First-principles data

We ran r2SCAN+rVV10 on Sr4P2BrCl [P2/m] and found that its ratio of bulk modulus to shear modulus is 1.57, its speed of sound (longitudinal) is 4.25 km s⁻¹, its shear wave velocity is 2.50 km s⁻¹, its mean sound velocity vm is 2.77 km s⁻¹, its Debye temperature is 264 K and its minimal lattice thermal conductivity (k_min) is 0.53 W/m·K.

We ran DFT-r2SCAN on the Hf-Ir-Sn compound Hf6IrSn2 [P-62m] and found that its ρλ along the worst axis is 54.8 ×10⁻¹⁶ Ω m².